DFT results

- rhombohedral manganese hafnium oxide MnHfO$_{3}$ in R$\bar{3}$, no. 148, (10$\bar{1}$4) face, O termination above 2 O: r²SCAN+U m$_{loc}$ of the uppermost Mn sites 4.14 μ_B
- CrTi2S6 in C2/m, (40-1) surface, ending in S over Ti: r²SCAN+rVV10 m$_{loc}$ of the uppermost Cr sites 2.52 μ_B
- tetragonal CoSn$_{2}$ intermetallic in I4/mcm, no. 140, (101) face, Sn termination above Co: r2SCAN m$_{loc}$ of the uppermost Co sites 1.24 μ_B
- CsCl-type AlCo, (111) face, half a plane of Co termination above Al: r2SCAN m$_{loc}$ of the uppermost Co sites 1.79 μ_B
- MgCr2O4 in Fd-3m, (100) surface, ending in half a plane of Cr over 2 O: r²SCAN+U m$_{loc}$ of the uppermost Cr sites 2.05 μ_B
- CoPt8 in I4/mmm, (110) surface, ending in 3 Pt over CoPt2: r2SCAN m$_{loc}$ of the uppermost Co sites 2.35 μ_B
- CrWF6 in R-3, (11-20) surface, ending in F over F and F: r²SCAN+U m$_{loc}$ of the uppermost Cr sites 3.04 μ_B, m$_{loc}$ of the uppermost W sites 0.83 μ_B
- orthorhombic neodymium rhenium oxide Nd$_{3}$ReO$_{7}$ in Cmcm, no. 63, (101) face, half a plane of O termination above O and O: r2SCAN (remark: 4f moments left out) m$_{loc}$ of the uppermost Re sites 0.21 μ_B
- La2MoO5 in I4/m, (211) surface, ending in 4 O over MoO: r²SCAN+U m$_{loc}$ of the uppermost Mo sites 0.39 μ_B
- Sr2Co(PO4)2 in P21/c, (100) surface, ending in half a plane of Sr2O2 over PO: r²SCAN+U m$_{loc}$ of the uppermost Co sites 2.54 μ_B
- monoclinic vanadium telluride V$_{3}$Te$_{4}$ in C2/m, no. 12, (20$\bar{1}$) face, Te termination above VTe: r2SCAN m$_{loc}$ of the uppermost V sites 2.09 μ_B
- monoclinic nickel gold fluoride NiAu$_{2}$F$_{8}$ in P2$_{1}$/c, no. 14, (011) face, F termination above F, Au, F and F: r²SCAN+U m$_{loc}$ of the uppermost Ni sites 1.73 μ_B
- Fe5Co in Cmmm, (110) surface, ending in half a plane of Fe over Fe, Fe and Co: r2SCAN m$_{loc}$ of the uppermost Fe sites 3.12 μ_B, m$_{loc}$ of the uppermost Co sites 1.94 μ_B
- NiIr2F9 in P321, (01-12) surface, ending in half a plane of NiF over F: r2SCAN m$_{loc}$ of the uppermost Ni sites 1.65 μ_B
- EuAuAs in P63/mmc, (0001) surface, ending in half a plane of Eu over AuAs: r2SCAN m$_{loc}$ of the uppermost Eu sites 6.91 μ_B
- tetragonal magnesium iridium oxide MgIr$_{2}$O$_{6}$ in P4$_{2}$/mnm, no. 136, (001) face, half a plane of MgO$_{2}$ termination above IrO$_{2}$: r2SCAN m$_{loc}$ of the uppermost Ir sites 0.26 μ_B